r2SCAN meta-GGA predicts that W diffusing interstitially in niobium diboride [P6/mmm] has a magnetic moment of the tungsten atom in the minimum-energy configuration of 0 Bohr magnetons, a ΔV_rel (ground state) of 27.9 Å^3 and a d_min(W-B) in the lowest-energy configuration of 2.03 Å. optB86b-vdW on r2SCAN geometries gives vacancy-assisted W migration in elemental silver [Fm-3m] (substitutional on the Ag site, paired with V_Ag) a magnetic moment of the tungsten atom in the minimum-energy configuration of 1.14 Bohr magnetons.